Simulation summary

crystal, case, method, remark, result
amorphous In-Ga oxide (In:Ga = 1:1), metal atom (of those within 4 Å) whose 1s level changes most at interstitial H (charge +1), LAK on r2SCAN geometries, such values missed their lab check; a learned potential made the glass; some sites include a lasting rearrangement of the glass, mean abs(C_Q) of ⁷¹Ga for 13 sites with Ga as that atom 17.3 MHz; smallest absolute ⁷¹Ga NQCC (C_Q) across 13 sites where that atom is Ga 7.1 MHz; maximum magnitude of C_Q(⁷¹Ga) over 13 such Ga sites 30.0 MHz; std. dev. (1σ) of abs(C_Q) for ⁷¹Ga over 13 sites where the atom is Ga 6.3 MHz; mean ⁷¹Ga quadrupolar coupling strength C_Q (magnitude) over 8 sites bonded to 4 O 17.1 MHz; mean ⁷¹Ga quadrupolar coupling strength C_Q (magnitude) over 5 sites bonded to 5 O 17.5 MHz
amorphous indium gallium zinc oxide with an atomic ratio of In:Ga:Zn = 1:1:2, metal with a share of the trapped electrons at an O vacancy holding one H (charge -1; with two electrons trapped on metals), LAK on r2SCAN geometries, such values missed their lab check; a learned potential made the glass; some sites may ionize in a larger cell; some sites include a lasting rearrangement of the glass; most sites are probably less stable than at charge +1, mean abs(C_Q) of ⁷¹Ga for 12 sites with Ga as that atom 23.7 MHz; smallest absolute ⁷¹Ga NQCC (C_Q) across 12 sites where that atom is Ga 15.6 MHz; maximum magnitude of C_Q(⁷¹Ga) over 12 such Ga sites 33.7 MHz; std. dev. (1σ) of abs(C_Q) for ⁷¹Ga over 12 sites where the atom is Ga 5.9 MHz
amorphous indium gallium zinc oxide with an atomic ratio of In:Ga:Zn = 10:1:1, metal with a share of the trapped electrons at an O vacancy holding one H (charge -1; with two electrons trapped on metals), LAK on r2SCAN geometries, such values missed their lab check; a learned potential made the glass; most sites may ionize in a larger cell; some sites aren't minima in HSE06; some sites include a lasting rearrangement of the glass; most sites are probably less stable than at charge +1, mean abs(C_Q) of ⁷¹Ga for 7 sites with Ga as that atom 21.3 MHz; smallest absolute ⁷¹Ga NQCC (C_Q) across 7 sites where that atom is Ga 12.6 MHz; maximum magnitude of C_Q(⁷¹Ga) over 7 such Ga sites 53.3 MHz; std. dev. (1σ) of abs(C_Q) for ⁷¹Ga over 7 sites where the atom is Ga 14.4 MHz
amorphous indium gallium zinc oxide with an atomic ratio of In:Ga:Zn = 4:1:1, metal with a share of the trapped electrons at an O vacancy holding one H (charge -1; with two electrons trapped on metals), r2SCAN meta-GGA, such values missed their lab check; a learned potential made the glass; most sites may ionize in a larger cell; some sites aren't minima in HSE06; some sites include a lasting rearrangement of the glass; most sites are probably less stable than at charge +1, mean abs(C_Q) of ⁷¹Ga for 9 sites with Ga as that atom 16.1 MHz; smallest absolute ⁷¹Ga NQCC (C_Q) across 9 sites where that atom is Ga 8.9 MHz; maximum magnitude of C_Q(⁷¹Ga) over 9 such Ga sites 27.6 MHz; std. dev. (1σ) of abs(C_Q) for ⁷¹Ga over 9 sites where the atom is Ga 6.0 MHz
low-density non-crystalline InGaZnO₄ (mass density 5.24 g/cm³), nearest metal to an H on metal at an O vacancy holding one H (charge -1; with two electrons trapped on metals), r2SCAN meta-GGA, such values missed their lab check; a learned potential made the glass; some sites may ionize in a larger cell; some sites include a lasting rearrangement of the glass; most sites are probably less stable than at charge +1, mean abs(C_Q) of ⁷¹Ga for 16 sites with Ga as that atom 16.9 MHz; smallest absolute ⁷¹Ga NQCC (C_Q) across 16 sites where that atom is Ga 5.0 MHz; maximum magnitude of C_Q(⁷¹Ga) over 16 such Ga sites 31.0 MHz; std. dev. (1σ) of abs(C_Q) for ⁷¹Ga over 16 sites where the atom is Ga 7.3 MHz; mean magnitude of the ⁷¹Ga quadrupole coupling constant C_Q over the 13 sites bonded to 3 O and 1 H 17.6 MHz